Computed values

crystal	symmetry	system	functional	remark	result
GaN	-	pair made of a hydrogen interstitial and an iron-on-gallium substitution, charge 0, Cs symmetry, local vibrational mode: the 4th highest of 4, mostly of atoms other than the defect's H, in a phonon gap	r²SCAN	its lab check passed, but had no case like this	H→D isotope shift of the defect's harmonic vibrational frequency -11.0 cm⁻¹; ν(H)/ν(D) (harmonic, H → D at the defect) 1.023; Δω_harm (¹⁴N → ¹⁵N at an N site 1.03 Å from the defect H) -12.6 cm⁻¹
monoclinic ZrHfO₄	Pc, No. 7	pair made of a nitrogen-on-oxygen substitution and a nitrogen-on-oxygen substitution, polar orthorhombic phase, Hf and Zr in alternate (001) planes, charge +4, at a 4-fold site of O, C1 symmetry, local vibrational mode: the only one, mainly a stretch of N-N	r²SCAN	its lab check passed, but had no case like this	harmonic isotopic shift on replacing both ¹⁴N atoms of the defect with ¹⁵N -74.4 cm⁻¹
diamond cubic Si	Fd-3m	S on Si's site next to interstitial N, charge +1, Cs symmetry, local vibrational mode: the highest of 3	r²SCAN	-	change in harmonic vibrational frequency on ¹⁵N labelling of the ¹⁴N atom of the defect -28.7 cm⁻¹
monoclinic HfO2	P21/c	Ba on Hf's site next to N on O's site, charge +2, at a 3-fold site of O, C1 symmetry, local vibrational mode: the highest of 2, mainly a stretch of O-N	r²SCAN	its lab check passed, but had no case like this	change in harmonic vibrational frequency on ¹⁵N labelling of the ¹⁴N atom of the defect -22.8 cm⁻¹; change in harmonic vibrational frequency on ¹⁸O labelling of one ¹⁶O lying 1.34 Å from the N of the defect -18.2 cm⁻¹
4H-SiC	P6₃mc, No. 186	pair made of a native carbon interstitial and a titanium-on-silicon substitution, 4H polytype, charge 0, Cs symmetry, local vibrational mode: the 3rd highest of 3, mostly of atoms other than the defect's C, in a phonon gap	r²SCAN	its lab check passed, but had no case like this	¹²C→¹³C isotope shift of the harmonic frequency for the defect's C atom -1.1 cm⁻¹; Δω_harm (¹²C→¹³C, one C at 1.34 Å from defect C) -14.6 cm⁻¹
α-quartz SiO2	P3221	interstitial F next to interstitial H, charge 0, C1 symmetry, local vibrational mode: the highest of 3, mainly a stretch of O-H	r²SCAN	-	H→D isotope shift of the defect's harmonic vibrational frequency -997.7 cm⁻¹; ν(H)/ν(D) (harmonic, H → D at the defect) 1.373; change in harmonic vibrational frequency on ¹⁸O labelling of one ¹⁶O lying 0.97 Å from the H of the defect -12.0 cm⁻¹
beta-Si3N4	P63/m	vacancy of N next to interstitial H, charge +2, Cs symmetry, local vibrational mode: the only one	r²SCAN	-	Δω_harm (¹⁴N → ¹⁵N at a nearby N site) -2.3 cm⁻¹
cuprite (Cu₂O)	-	pair made of a hydrogen interstitial and a hydrogen interstitial, charge 0, C1 symmetry, local vibrational mode: the highest of 6 found about its light atoms, mainly a stretch of O-H	r²SCAN	the structure may be metastable in r2SCAN; the defect has a further local mode, which wasn't calculated	isotope shift of the harmonic frequency on replacing both H atoms of the defect with D -917.1 cm⁻¹; H/D wavenumber ratio in the harmonic approximation on deuteration of both of the defect's hydrogen atoms 1.374; change in harmonic vibrational frequency on ¹⁸O labelling of one ¹⁶O lying 0.98 Å from the H of the defect -11.1 cm⁻¹
zincblende SiGe	-	pair made of an oxygen interstitial and a fluorine interstitial, an ordered alloy, charge -1, Cs symmetry, local vibrational mode: the highest of 7 found about its light atoms, mainly a stretch of Si-O	r²SCAN	the defect has a further local mode, which wasn't calculated	isotopic shift in harmonic frequency when the defect's ¹⁶O is replaced by ¹⁸O -38.8 cm⁻¹; Δω_harm (²⁸Si→³⁰Si, one Si at 1.63 Å from defect O) -8.0 cm⁻¹
alpha-Al₂O₃	-	pair made of a native oxygen interstitial and a hydrogen interstitial, charge +1, C1 symmetry, local vibrational mode: the 2nd highest of 4, a bend or wag of H across its bond to O	r²SCAN	-	H→D isotope shift of the defect's harmonic vibrational frequency -446.0 cm⁻¹; ν(H)/ν(D) (harmonic, H → D at the defect) 1.395
A-La₂O₃	-	pair made of a hydrogen interstitial and a hydrogen interstitial, charge +2, at a 4-fold site of O, C1 but nearly Cs symmetry, local vibrational mode: the 3rd highest of 6, a bend or wag of H across its bond to O	r²SCAN	-	isotope shift of the harmonic frequency on replacing both H atoms of the defect with D -343.6 cm⁻¹; H/D wavenumber ratio in the harmonic approximation on deuteration of both of the defect's hydrogen atoms 1.402
cubic In₂O₃	-	pair made of a vacant indium site and a nitrogen-on-oxygen substitution, charge +4, C1 symmetry, local vibrational mode: the 2nd highest of 6 found about its light atoms	r²SCAN	its lab check passed, but had no case like this; further local modes may be missing	change in harmonic vibrational frequency on ¹⁵N labelling of the ¹⁴N atom of the defect -27.0 cm⁻¹
monoclinic ZrO₂	-	pair made of a native oxygen interstitial and a hydrogen interstitial, charge +1, at a 3-fold site of O, C1 symmetry, local vibrational mode: the 2nd highest of 3, shared by the defect's O and H	r²SCAN	its lab check passed, but had no case like this	H→D isotope shift of the defect's harmonic vibrational frequency -0.9 cm⁻¹; ν(H)/ν(D) (harmonic, H → D at the defect) 1.001; isotopic shift in harmonic frequency when the defect's ¹⁶O is replaced by ¹⁸O -26.1 cm⁻¹; Δω_harm (¹⁶O → ¹⁸O, one O at 1.48 Å from the defect O) -25.8 cm⁻¹
AlN	-	pair made of an oxygen-on-nitrogen substitution and a boron-on-aluminum substitution, charge +1, Cs symmetry, local vibrational mode: the highest of 2	r²SCAN	-	harmonic vibrational frequency shift on substituting ¹⁰B for the defect's ¹¹B 27.6 cm⁻¹
Ge	-	pair made of phosphorus on a lattice site and nitrogen on a lattice site, at the measured lattice, charge 0, C3v symmetry, local vibrational mode: the highest of 3, 2-fold degenerate	r²SCAN	-	change in harmonic vibrational frequency on ¹⁵N labelling of the ¹⁴N atom of the defect -18.0 cm⁻¹
HfSiO4	I41/amd	F on O's site next to a vacancy of Hf, charge -3, Cs symmetry, local vibrational mode: the only one, mainly a stretch of Si-F, in a phonon gap	r²SCAN	its lab check passed, but had no case like this	Δω_harm (²⁸Si→³⁰Si, one Si at 1.62 Å from defect F) -9.7 cm⁻¹
sinoite (Si₂N₂O)	-	pair made of a hydrogen interstitial and a vacant oxygen site, charge -1, C1 symmetry, local vibrational mode: the highest of 2, mainly a stretch of Si-H	r²SCAN	-	H→D isotope shift of the defect's harmonic vibrational frequency -526.8 cm⁻¹; ν(H)/ν(D) (harmonic, H → D at the defect) 1.394; Δω_harm (²⁸Si→³⁰Si, one Si at 1.55 Å from defect H) -1.3 cm⁻¹
MgO	Fm-3m	B on Mg's site next to B on Mg's site, charge 0, C2 symmetry, local vibrational mode: the 3rd highest of 6, shared by the defect's B and B	r²SCAN	its lab check passed, but had no case like this; the structure may be metastable in r2SCAN	harmonic isotope shift for ¹¹B → ¹⁰B at both B atoms of the defect 22.9 cm⁻¹
monoclinic Ga₂O₃	-	silicon-on-gallium substitution, charge +1, at a 4-fold site of Ga, Cs symmetry, local vibrational mode: the 4th highest of 4, mostly of atoms other than the defect's Si	r²SCAN	its lab check passed, but had no case like this; may lie within the host's longitudinal optical band	isotopic shift Δν in the harmonic approximation (³⁰Si relative to ²⁸Si at the Si atom of the defect) -1.1 cm⁻¹